HSE06 ΔSCF on r2SCAN+rVV10 geometries run on amorphous HfO2 surface with F at an areal density of 6.7 atoms/nm², Cl atom (bonded to Si, and to Hf of the surface) of intact adsorbed SiCl4, surface concentration Γ = 0.84 nm⁻² (remark: not checked against measurements; one small patch, and a learned potential made the glass; the surface is metastable, as it has a lower form; at best metastable, as a reacted form is lower) finished: chemical shift ΔEb of the chlorine 2p3/2 binding energy relative to chlorine bonded to silicon in SiCl4 vapour = -0.03 eV